Computed values

formula, symmetry, case, functional, remark, result
the aqueous equilibrium [La(C6H6O7)(H2O)7]⁺ ⇌ [La(C6H5O7)(H2O)6] + H2O + H⁺, -, "ligand, in any protonation state: citrate", r2SCAN-D4/SMD//B3LYP-D4 with no outer waters and a literature proton hydration energy, the same calculation in ωB97M-V/SMD missed its lab check; the method's mean absolute error on like measurements is 4.0 log units, negative base-10 logarithm of the acid dissociation constant at 25 °C 2.5
CH3CH2OH* → CH3CH2O* + H* on Ir(111) precovered with 7.8 CO/nm², -, 1.03 nm² surface supercell, r2SCAN+rVV10//rev-vdW-DF2, "the same calculation in rev-vdW-DF2 missed its lab check on clean surfaces' barriers; the layer rearranges into a higher form than its reference, and a lower one may exist; any barrier to entering the layer is left out", apparent activation energy relative to the gas-phase reactant 0.00 eV
tetragonal PbZr0.5Ti0.5O3(001) film (space group P4mm) between two short-circuited LaO-terminated LaNiO3(001) electrodes, -, "17 cation planes thick, ending in (Zr,Ti)O2, ordered alloy, cubic perovskite LaNiO3 strained to fit the film, abrupt single-domain model, planes counted from the interface that the polarization points away from", r2SCAN+rVV10, not checked against measurements; the electrode is strained by up to 5.1%, g(EF) for cation layer 1 0.013 per eV per cation; g(EF) for cation layer 2 0.00032 per eV per cation; g(EF) for cation layer 3 0.00084 per eV per cation; g(EF) for cation layer 4 1.8e-05 per eV per cation; g(EF) for cation layer 5 6e-05 per eV per cation; g(EF) for cation layer 6 7.9e-07 per eV per cation
adsorbate-free β-phase Ga2O3(010), -, "ordered monolayer of C6H6O (R-OH → RO* + H*, R = phenyl, H* on a surface anion), areal density 1.46 nm⁻², 1-molecule supercell", optB88-vdW on rev-vdW-DF2 geometries, this kind of calculation missed its lab check; such changes were mostly too negative; includes a rearrangement of the surface, "change in work function after coating, taken as the vacuum-level step with band bending neglected -0.18 eV"
bare Au(111) surface, -, "ordered monolayer of the phosphonic acid C12H24F3O3P (R-PO(OH)2 → RPO3H* + ½ H2, R = 12,12,12-trifluorododecyl), areal density 3.92 nm⁻², 2-molecule supercell", rev-vdW-DF2, not checked against measurements; without the herringbone reconstruction, SAM formation energy per molecule vs the unfunctionalized surface and gas-phase precursor (negative if exothermic) -1.37 eV; energy change per unit area on reaction of the gas with the uncoated surface (negative if energy is released) -5.4 eV/nm²; work function Φ of the uncoated substrate 5.49 eV
H abstraction from SiH4* forming SiH3* and H* on Mo(110) functionalized with 1.7 acac per nm², -, "1.75 nm² cell, acac: acetylacetonate", harmonic transition-state theory on RPBE//rev-vdW-DF2, "an adsorbed state may be short-lived; the search may have missed a lower arrangement of the layer; no saddle, as the path falls straight to the products", "log10 of the reverse rate coefficient in s⁻¹ per surface site at 300 °C, for unit coverages of the reacting species 7.0"
"GaN(0001), with H on three in four of the top Ga atoms", -, "recoil ejection of N from the surface, N atom 2.31 Å below the topmost atom, with 4 N-Ga bonds to the surface, recoil along the outward surface normal, 1.05 nm² cell, 0 K", HSE06 on r2SCAN geometries, not checked against measurements, energy required to fully detach neutral N without re-optimisation of any atomic positions 8.37 eV
one Ag atom adsorbed on two epitaxial Ag monolayers constrained to the in-plane lattice of their Ru(0001) substrate, -, -, PBEsol, "the same calculation in r2SCAN+rVV10 missed its lab check on metal adatoms; the adatom is metastable, as it's lower once it enters or rearranges the surface; the added element's arrangement is assumed", "adatom adsorption energy E_ads (gas-phase atom as zero, negative if bound) -2.290 eV"
the aqueous cleavage of the Si-N bond of Si(NH2)3-NH2 (a cluster model of silicon nitride) by HF2⁻, -, "no further explicit waters, etchant at 1 mol/L, an alternative to the lowest path found, associative path", DLPNO-CCSD(T)/CBS//B3LYP-D4 plus ωB97M-V/SMD solvation, this method missed its lab check; with so few waters the barrier may be far off; ωB97M-V's Si-N barriers are far below those from measured etch rates, Gibbs free energy barrier at 25 °C (largest rise from the reactants or any preceding minimum) 74.1 kJ/mol
amorphous phase of In-Ga-Zn-O with 3:2:1 cation stoichiometry, -, "O atom (bonded to 2 In and 1 Ga; 2.74 Å from the defect) at an O vacancy holding one H (charge -1; as H on metal; the missing O was bonded to 2 In and 2 Ga; nearest metals Ga at 1.7 Å, Ga at 1.9 Å, In at 2.9 Å, In at 3.4 Å and In at 3.4 Å)", r2SCAN, "such values missed their lab check; a learned potential made the glass; it may ionize in a larger cell; metals trap two of the electrons, and in HSE06 such forms are almost never as stable as charge +1; includes a lasting rearrangement of the glass", nuclear quadrupole coupling constant C_Q of ¹⁷O 5.62 MHz; EFG asymmetry parameter η 0.66
"Hf(NMe2)4 adsorbed on Ge(110), with one H on each top Ge atom", -, "molecular adsorbate, areal density 0.74 nm⁻²", r2SCAN+rVV10, -, "shortest nonbonded H···Ge distance between adsorbate H and surface Ge 2.96 angstrom; largest Hf-N bond length change, adsorbed minus free molecule 0.014 angstrom"
reactant complex of the gas-phase reaction Ru(C2H5)Cp(CO) + Si(NH2)(OSiH3)3 → RuH(NHSi(OSiH3)3)(C2H5)Cp(CO), -, singlet; second reactant: a molecular model of an amino group on oxide; surface modeled: silicon oxynitride, ωB97X-D3(BJ), -, distance between the H and N atoms whose bond is broken in the reaction 1.02 angstrom; Mayer bond order of the H–N bond broken in the reaction 0.89; r(Ru–H) for the bond made in the reaction 2.64 angstrom; ruthenium-hydrogen bond order from Mayer analysis for the bond that the reaction forms 0.03; r(Ru–N) for the bond made in the reaction 2.17 angstrom; ruthenium-nitrogen bond order from Mayer analysis for the bond that the reaction forms 0.42
aqueous-phase oxidation of the Si-Si bond of SiF3-SiF3 (Si cluster model) by HO2⁻, -, "stepwise oxidative pathway, 1 M etchant, 3 added explicit waters", ωB97M-V/C-PCM//B3LYP-D4, this method missed its lab check, Gibbs free energy of the product complex relative to the separated reactants at 25 °C -685.8 kJ/mol
N5Ta4, I4/m, "Ca in solid solution, Δμi ≤ 0 and vacancy E_f ≥ 0 as the only bounds on the rich limits, no limits from other compounds", RPBE on r2SCAN geometries, not checked against measurements, "Q_int (equilibrium, Ta-rich, from the most stable site) 4.89 eV; Q_int (equilibrium, N-rich, from the most stable site) 6.66 eV"
fluorinated bixbyite Y2O3(111) at a bridging F coverage of 3.1 nm⁻², -, "etch step *YF + HCl(g) → *YF-Cl + H (on 1 O), where Cl is shared with Y and Y (HCl splitting its H-Cl bond), at a site with one Y that starts bonded to O at 2.21, O at 2.27, O at 2.30, O at 2.32, O at 2.34 and F at 2.40 Å, 1.94 nm² cell", r2SCAN+rVV10, -, "energy of the highest occupied state of the initial slab, referenced to vacuum -6.08 eV; pre-reaction lowest unoccupied energy level of the slab with respect to vacuum -1.84 eV; shift in the cell's outward dipole moment in the adsorbed-product state, referenced to the surface before the step -0.29 e Å"
AsGa, -, "zinc substituting for gallium neighboring a missing arsenic atom, most stable configuration of each charge state", r2SCAN, -, "relaxation volume in charge state 0 -10.4 Å3; min. slope of formation energy vs. (001) biaxial tensile strain across orientational variants of the defect, charge 0 27 meV/%; (dE_f/dε_∥)_max over orientations, (001) biaxial strain, tension positive, q = 0 107 meV/%; strain derivative of the defect formation energy for uniaxial stress along [110] (tensile strain positive), charge state 0, minimum over defect orientations 4 meV/%; maximum ∂E_form/∂ε over orientations, uniaxial tension along [110] with lateral relaxation, charge state 0 101 meV/%"
amorphous Si2N2O, -, "reaction Si-O + CH3OH → Si-OCH3 + H-O of one molecule with one Si-O bond, at one 1.64 Å bond picked as typical, with the attacked Si bonded to 1 O and 3 N, and the leaving O to 2 Si at an angle of 114° to the bond, with the molecule beside it, before it reacts", r2SCAN+rVV10, a learned potential made the glass; other bonds change too, QTAIM charge of the attacked Si center 3.15 e; Bader charge of the leaving oxygen -1.63 e; QTAIM charge of the molecule's O atom -1.35 e; QTAIM charge of the transferred H atom 0.66 e
Rh(001)/P4mm-PbZr0.5Ti0.5O3(001)/Rh(001) junction in short circuit, -, "16 cation planes thick, ending in (Zr,Ti)O2 below and PbO above, ordered alloy, fcc Rh strained to fit the film, single domain", LDA on r2SCAN+rVV10 geometries, "not checked against measurements; the electrode is strained by up to 6.0%; an interface reacted; such voltages were far off in lab checks, mostly with the wrong sign", internal bias voltage at zero displacement field (top minus bottom electron barrier height) 0.11 V
Ni3Al, Pm-3m, "N trapped at a vacancy of Al, N next to 5 Ni, one Ni atom moved from its own site to a site of Al", r2SCAN, "run without spin, though r2SCAN would give the crystal moments", lowest of the three local vibrational mode energies of N (host atoms fixed) 60 meV; energy quantum of the second-highest of the three localised nitrogen vibrations with the host held fixed 85 meV; highest vibrational mode energy ħω of N (host atoms fixed) 85 meV
N on O's site in amorphous Ga-Zn oxide (Ga:Zn = 1:2), -, "at an O site originally bonded to Ga at 1.86 Å, Ga at 1.88 Å, Zn at 1.96 Å", DD-PBE0, "a learned potential made the glass; not checked against measurements, and a related check on crystals missed; a single hole may be bound too weakly; one site in one model", donor ionization energy (0/+) 2.18 eV; (−/0) defect level below the bottom of the conduction band 1.69 eV; (0/+) defect level above the top of the valence band 1.80 eV; acceptor ionization energy (−/0) 2.29 eV
bond-breaking step Al(CH3)2* → Al(CH3)* + CH3* on η2-CuAl(001) (b < c < a) terminated in Al/Cu, -, -, rev-vdW-DF2, this method missed its lab check, activation energy from the adsorbed reactant 0.36 eV
product complex for the gas-phase protonolysis reaction Co(CH2CHCH2)(CO)3 + H2O2 → Co(OOH)(CO)3 + CH3CHCH2, -, singlet spin state, r2SCAN-D4//ωB97X-D3(BJ), not checked against measurements, "H(298 K) − ΣH(free reactants, 298 K) -6.3 kJ/mol"
the first intermediate in the aqueous cleavage of the Si-Si bond of Si(SiH3)F2-SiH3 (a cluster model of silicon) by F⁻, -, "4 further explicit waters, etchant at 1 mol/L, associative path; at this point: adduct", ωB97M-V/SMD//B3LYP-D4, -, Wiberg bond index of the Si–Si bond to the leaving group 0.92; q_IAO(central Si) 1.22 e; q_IAO(leaving Si) 0.30 e
aqueous cleavage of the Si-Si bond of Si(OH)3-SiH2BH3⁻ (a cluster model of boron-doped silicon) by water, -, "3 additional explicit water molecules, pure water, associative mechanism", r2SCAN-D4/SMD//B3LYP-D4, this method missed its lab check, Gibbs free energy barrier at 25 °C (largest rise from the reactants or any preceding minimum) 146.1 kJ/mol; log10(k_Eyring/s⁻¹) per bond at 25 °C in pure water -12.8